rutile GeO2 [P42/mnm], Al on Ge's site, charge -1, no free-carrier scattering, 1e20 defects/cm³ / PBEsol (partly with r²SCAN force constants) + T-matrix and Boltzmann transport (remark: the same calculation in r2SCAN missed its lab check on dopants that give free carriers; the defect's scattering is probably a little low) / κ<sub>L</sub> (⊥ c, 300 K) 34.9 W m-1 K-1 / κ<sub>ph</sub>(300 K) along c 55.1 W m-1 K-1
regular Si-Si bond with added F near the interface of Si4O5N2 on Si(001), 1.0 Å into the Si from interface 1 / TASK (remark: one site in one model; shallow levels aren't counted; the defect moves or rebonds away from this site) / energetically favored charge state with E<sub>F</sub> at the VBM of silicon 1 e / stable charge state with the Fermi level at the conduction band minimum of Si -1 e
the Σ41 (443)[1-10] symmetric tilt grain boundary in CsCl-type RhAl / r2SCAN meta-GGA (remark: a lower structure may exist) / nearest-neighbour Al–Al spacing (minimum) 2.46 angstrom / minimum Al–Rh separation 2.38 angstrom / nearest-neighbour Rh–Rh spacing (minimum) 2.67 angstrom
Rh(CH3C(O)CHC(CH2)O)(acac) adsorbed on Rh(111), acac: acetylacetonate / optB88-vdW//rev-vdW-DF2 (remark: the same calculation in rev-vdW-DF2 missed its lab check) / formation energy taking Rh(s), CH<sub>4</sub>(g), H<sub>2</sub>O(g) and H<sub>2</sub>(g) as the reference states 8.58 eV
β-gallia, Au hopping between interstitial positions, path: the lowest for long-range travel along one line, charge +1 / GGA-PBEsol (remark: not checked against measurements) / minimum eigenvalue of ΔP<sub>ij</sub> = P<sub>ij</sub>(saddle) − ⟨P<sub>ij</sub>(ground state)⟩, averaged over orientations, P being the elastic dipole tensor (positive for expansion) -2.6 eV / intermediate principal component of the activation elastic dipole, saddle point minus orientation-averaged ground state (positive if it expands the crystal) -0.2 eV / largest principal value of the saddle-point elastic dipole tensor relative to the orientationally averaged ground-state dipole tensor (positive for lattice expansion) 3.2 eV
Si<sub>2</sub>ON<sub>2</sub> (disilicon dinitride oxide) [Cmc2<sub>1</sub>, #36], Pt<sub>Si</sub> / r2SCAN meta-GGA (remark: this charge state isn't settled) / nearest-neighbour distance d<sub>NN</sub> of Pt (neighbour: N), charge -2 2.00 angstrom / Pt dopant offset from the lattice site at q = -2 0.62 angstrom
rock salt AlN with Li on 4.17% of the cation sites and V on 4.17% of the cation sites, stress-free, one quasi-random Al44Li2V2N48 cell / r²SCAN+rVV10 (remark: not checked against measurements) / lattice parameter a 4.045 angstrom
gaseous carbon dioxide (CO2), C atom (bonded to 2 O), isolated molecule / RPBE ΔSCF on r²SCAN+rVV10 geometries / C 1s XPS binding energy on the vacuum scale with single-line experimental calibration 297.16 eV / shift in C 1s core ionisation energy relative to carbon attached to 4 H in CH<sub>4</sub> gas 6.32 eV
cleavage of hydrogen from surface-bound C<sub>2</sub>H<sub>6</sub>, with C<sub>2</sub>H<sub>5</sub> and H both staying adsorbed, on Al<sub>3</sub>Ta(110) terminated by aluminum / rev-vdW-DF2 (remark: not checked against measurements) / ΔE of reaction with adsorbates at infinite separation 0.56 eV
gaseous SiF4, name: silicon tetrafluoride / binary-encounter-Bethe (BEB) theory on Hartree-Fock orbitals with an ωB97M-V threshold (remark: not checked against measurements; its ionization threshold is unsure) / ionization rate constant K<sub>iz</sub> for Maxwellian electrons at T<sub>e</sub> = 2 eV 6e-18 m³/s / ionization rate constant K<sub>iz</sub> for Maxwellian electrons at T<sub>e</sub> = 3 eV 1.3e-16 m³/s / ionization rate constant K<sub>iz</sub> for Maxwellian electrons at T<sub>e</sub> = 5 eV 2e-15 m³/s / ionization rate constant K<sub>iz</sub> for Maxwellian electrons at T<sub>e</sub> = 10 eV 1.9e-14 m³/s
reaction SiOC(CH3)(CHC(CH3)(O))* → acac* + Si* on Si-terminated MnP-type RhSi(011) (axes b < a < c), acac: acetylacetonate / harmonic transition-state theory on rev-vdW-DF2 (remark: this method missed its lab check on barriers) / decadic logarithm of the forward rate coefficient in s⁻¹ at 200 °C 4.7 / decadic logarithm of the forward rate coefficient in s⁻¹ at 300 °C 6.3 / decadic logarithm of the forward rate coefficient in s⁻¹ at 400 °C 7.5 / log10 of the reverse rate constant in s⁻¹ at 300 °C, per site at unit coverages 7.9
4H-carborundum, V<sub>C</sub>, 4H polytype, charge +1, spin 1/2, on the quasi-cubic site of C, about Cs symmetry, nucleus: Si with 4 C at 1.88 to 1.90 Å, 3.03 Å from the atom with the most spin, mean of 2 alike / PBEsol on HSE06 geometries (remark: the isotropic part lacks core polarization) / ²⁹Si isotropic hf coupling (A<sub>xx</sub> + A<sub>yy</sub> + A<sub>zz</sub>)/3 -14.8 MHz / axial component b of the ²⁹Si hyperfine tensor (A∥ = a + 2b) -1.66 MHz
Cu(111)/Si-terminated 3C-SiC(111) coincidence interface containing Ag, one solute atom per 0.72 nm², matched at 13:9 surface cells, rotated by 13.9°, SiC strained by -1.4% and -1.4% / GGA-PBEsol (remark: the same calculation in r2SCAN missed its lab check; an idealized interface, with no sites tried inside the SiC; the conductor would break within itself first; includes a transfer of charge that parted faces wouldn't have) / ΔW<sub>sep</sub> per solute atom (Rice-Wang), solute on the SiC fracture surface, negative for embrittlement -0.58 eV
reaction Mo(N(CH3)2)* + H* → Mo* + HN(CH3)2* on Mo(321) / rev-vdW-DF2 (remark: the saddle is only one stage's, and another may be higher; the barrier may be too low, as DFT didn't follow the whole path; DFT didn't follow the whole path) / d<sub>TS</sub>(Mo-N), breaking bond 2.95 angstrom / TS N···H distance (bond formation) 1.04 angstrom / transition-state imaginary-mode wavenumber with immobile slab atoms, sign dropped 107 cm^-1 / Q<sub>ads</sub>^TS (Bader, net) -0.13 e / zero-point energy correction to the forward activation energy 0.13 eV
gaseous MoCl2(NCMe), name: (acetonitrile)dichloromolybdenum / ωB97X-D3(BJ) / Hirshfeld charge of the molybdenum atom 0.60 e / Hirshfeld atomic charge of each Cl -0.21 e / Hirshfeld charge on the acetonitrile ligand -0.17 e / Hirshfeld N<sub>α</sub> − N<sub>β</sub> for the Mo atom 1.76 / spin population (Hirshfeld) of each chlorine atom 0.09 / Hirshfeld spin population on the acetonitrile ligand 0.06
gaseous LaCp, name: (cyclopentadienyl)lanthanum / ωB97M-V//ωB97X-D3(BJ) (remark: not checked against measurements; spin-contaminated) / first VDE of the corresponding monoanion 0.54 eV